{"compound": "α-cristobalite SiO2(101) surface with 4.9 single silanol groups per nm²", "system": "gain peak (mostly the scissor of CH2 bonded to two C) in the infrared difference spectrum (after less before, reacting groups only, field normal to the surface, 20 cm-1 line width) of the step O-H* + Ir(MeCp)(chd) → O-Ir(chd)* + MeCpH (chd = 1,3-cyclohexadiene), 1.6 nm² cell", "method": "r2SCAN+rVV10", "remark": "such values missed their lab check in r2SCAN+rVV10; the product may have lower forms", "ν̃_harm [1/cm]": 1475}
{"compound": "monoclinic HfO2", "space_group": "P21/c, monoclinic", "system": "Nb-Ca pair (Nb_{Hf}–Ca_{Hf}), in its lowest form at each charge", "method": "HSE", "remark": "the supercell may bias an open shell's anisotropy; not checked against measurements", "ΔEf (q = -2, EF = E_VBM) at a hydrostatic volume change ΔV/V0 = -1.5% [meV]": 144, "ΔEf (q = -2, EF = E_VBM) at a hydrostatic volume change ΔV/V0 = +1.5% [meV]": -122, "strain-induced shift in formation energy under -2% in-plane biaxial strain on (001), q = -2, EF = E_VBM [meV]": 418, "strain-induced shift in formation energy under +2% in-plane biaxial strain on (001), q = -2, EF = E_VBM [meV]": -365, "change in defect formation energy at -1% strain under uniaxial stress along [100], charge state -2, Fermi level at the VBM [meV]": 121, "change in defect formation energy at +1% strain under uniaxial stress along [100], charge state -2, Fermi level at the VBM [meV]": -124}